Computed values

Ga5P3As2 (space group #44) was studied in GFN1-xTB (tight binding), where its B_0 equals 64 GPa.

Within DFT-PBEsol, AgHg2GaTe4 (space group I-42m) is found to have a minimum optical phonon frequency ω_min at the Γ point (imaginary modes negative) of 24.80 cm-1.

Within N12-SX, CsVOBrCl3 (space group #1) (+1% biaxial strain in the (100) plane) is found to have a calculated min. direct gap of 2.223 eV.

Cd3S2Se (space group Imm2) was studied in DFT-PBEsol (remark: without LO-TO splitting), where its maximum zone-center phonon frequency (no LO-TO splitting) equals 285 cm-1.

Ir6SnPb5 (space group #155) was studied in DFT-r2SCAN, where its theoretical density equals 15.39 g/cc, its mean nearest-neighbour distance equals 2.725 Å, its a-axis lattice constant equals 7.126 Å, its unit-cell edge length c equals 16.99 Å, its avg. distance from Sn to its 6 NNs equals 2.702 Å and its avg. distance from Pb to its 6 NNs equals 2.779 Å.

Within PET-OMat-S (machine-learned potential), CuAgHgSnSe2Te2 (space group #5) (+1.6% biaxial strain in the (010) plane) is found to have a ΔE vs. the undeformed cell of 1.936 meV atom⁻¹ and a direction-averaged in-plane stress σ_ip (positive for tension) of 0.637 GPa.

Within DFT-HSE06, InGa2P2As (space group #119) (+2.4% biaxial strain in the (001) plane) is found to have a calculated VBM–CBM gap of 1.3 eV.

Sc2ZrN3 (space group Immm) (-1% uniaxial strain along [010]) was studied in DFT (LDA), where its cell volume per atom equals 11 Å^3/atom.